Simulation summary

Calculations on HfZr3STe7 (P3m1) with HSE12 yield a calculated band gap of 0.00 eV.
With HSE06, we obtain for orthorhombic CdHgZn₂S₄ (Ama2) a calculated band gap of 1.93 eV.
With r²SCAN, we obtain for rhombohedral Sc₄AuAg₂Cd (R-3m) (+2% [0001] uniaxial strain) a calculated band gap of 0.00 eV.
With LAK, we obtain for tetragonal K₃SeO₄F (I4/mcm) a calculated band gap of 4.89 eV.
Calculations on tetragonal ZnInN (P4/nmm) with LDA yield a calculated band gap of 0.00 eV.
With HSE06, we obtain for cubic EuMg₂La (Fm-3m) a calculated band gap of 0.00 eV.
Calculations on rhombohedral Sc₂AlSe (R3m) (constrained to the Sc₂InSe lattice) with rSCAN yield a calculated band gap of 0.00 eV.
Calculations on Nb2V3N5 (P-6m2) with mTASK yield a calculated band gap of 0.00 eV.
With LDA, we obtain for hexagonal CaNi₃CuB (P6/mmm) a calculated band gap of 0.00 eV.
With r²SCAN, we obtain for monoclinic Nb₄Pd₄Si₃Ge (Pm) (-1.2% [010] uniaxial strain) a calculated band gap of 0.00 eV.
With MS-B86bl, we obtain for tetragonal MgAu₂CoC (P4/mmm) (constrained to the MgRh₂CoC lattice) a calculated band gap of 0.00 eV.
With LDA, we obtain for rhombohedral Sn₇S₆Se (R-3) a calculated band gap of 0.00 eV.